First-principles data

compound, symmetry, case, method, remark, result, experiment
orthorhombic La3AlO6, No. 36, -, Boltzmann equation in the hybrid HSE06, -, off-diagonal fraction κOD/κL at 300 K from phonon Boltzmann transport at the HSE06 level 14.85 %; highest-to-lowest directional ratio of lattice thermal conductivity κl at 300 K obtained by solving the BTE with HSE06 2.02; HSE06 Boltzmann-transport lattice thermal conductivity κl along the poorest-conducting direction at 300 K 1.87 W/(m·K); mean fractional phonon linewidth ⟨Γ/ω⟩ at T = 300 K from HSE06 2.8 %; HSE06-BTE ⟨κl⟩ at 300 K 2.73 W/(m·K), -
monoclinic Li4NiSi2O7, No. 9, -, r²SCAN+U, without scattering by spins, "r2SCAN+U phonon thermal conductivity in the a direction at 300 K from Boltzmann transport theory 4.33 W/(m·K); lattice contribution to the thermal conductivity along b at 300 K (Peierls–Boltzmann equation, r2SCAN with a Hubbard U correction) 3.34 W/(m·K); κph ∥ c (300 K, BTE, r2SCAN with Hubbard U) 4.18 W/(m·K); largest principal value of the r2SCAN+U BTE lattice thermal conductivity tensor at 300 K 4.67 W/(m·K); κl,avg (300 K, isotopically pure, BTE, r²SCAN+U) 4.01 W/(m·K)", -
orthorhombic Ca3CdO4, No. 65, -, "HSE06 with spin-orbit coupling where it matters, averaged at 300 K, over all directions", -, avg. mh* at the HSE06 level 1.58 m_e, -
orthorhombic BaCd2O3, No. 71, -, r2SCAN meta-GGA, -, B0 103 GPa, -
trigonal Li3TbP2(0001), No. 164, -, r2SCAN meta-GGA, -, surface energy γ 0.64 J/m^2, -
tetragonal La2Hf2O5S2, No. 139, -, r2SCAN meta-GGA, -, highest principal lattice thermal conductivity (LTC) at 300 K from an r2SCAN phonon BTE calculation 11.90 W/(m·K), -
tetragonal MgHgSi2As4, No. 82, "temperature: 300, grain: 50, mass of: Hg, mass: 24.3", "Boltzmann equation in r²SCAN, with Hg's mass set to 24.3", -, "orientation-averaged phonon thermal conductivity at 300 K from the Boltzmann transport equation using r²SCAN and a modified mass for one element 9.21 W/(m·K); phonon thermal conductivity κph in the highest-κ direction at 300 K, from the Boltzmann equation with r2SCAN and a modified mass for one element 9.75 W/(m·K); lowest directional κL at 300 K (r2SCAN, phonon BTE, mass of one element altered) 8.11 W/(m·K); lattice thermal conductivity anisotropy κ_max/κ_min at 300 K with one element's mass changed (BTE, r2SCAN) 1.20; orientationally averaged lattice thermal conductivity κl at 300 K with monoisotopic elements and mass substitution on one species (Peierls–Boltzmann equation, r2SCAN) 9.26 W/(m·K); average frequency-normalised phonon broadening at 300 K from Boltzmann transport in r2SCAN with a modified mass for one element 0.98 %", -
orthorhombic Rb2CuTaTe4(012), No. 70, -, r2SCAN meta-GGA, -, surface energy γ 0.16 J/m^2, -
VO2(M1), P21/c, -, HSE06 hybrid DFT, -, computed band gap 1.24 eV, "band gap 0.7 eV (monoclinic, low-temperature semiconducting phase)"
CaHg5In2, I4/mmm, -, r2SCAN meta-GGA, -, ΔEf -0.23 eV atom⁻¹, -
rhombohedral Bi4TeS2, No. 166, -, r²SCAN+rVV10, -, rigidity modulus 20 GPa; modulus of elasticity in tension 52 GPa, -
trigonal iron thiogallate(0001), -, -, r²SCAN+rVV10, -, ionization potential (IP) 4.57 eV, -
cubic Fe9Co7, No. 221, -, r2SCAN meta-GGA, -, CIELAB a* − b* 1.6, -
hexagonal Mg2InN, No. 194, -, HSE06 hybrid DFT, -, HSE06 BTE mean free path Λ50 at 50% thermal conductivity accumulation at 300 K 11.9 nm; 4ph share of the total scattering rate of heat-carrying phonons at 300 K (HSE06 phonon BTE) 11.1 %, -
MgFe3Cr8O16, P-4m2, -, "HSE06, on the structure from r²SCAN+U", -, high-frequency dielectric constant 4.64, -
ScFeAl, Amm2, -, r2SCAN meta-GGA, -, ΔEf -0.37 eV atom⁻¹, -